Calculated properties

* monoclinic MgZn₃Sn₂O₈ (space group C2/m), neutral V_Zn (6-fold site), 28-atom supercell: HSE06 computed largest eigenvalue gap in the neighborhood of the Fermi level 2.171 eV, computed HOMO-LUMO energy gap ΔEHL 0.000 eV, total spin moment per cell 2 μ_B, largest atomic spin magnetic moment 0.305 μ_B
* hexagonal MgPbSSe (space group P6̄m2), with +1.6% equibiaxial strain parallel to (0001) in the ordered crystal's frame: PBEsol computed largest eigenvalue gap in the neighborhood of the Fermi level 0.715 eV, computed HOMO-LUMO energy gap ΔEHL 0.715 eV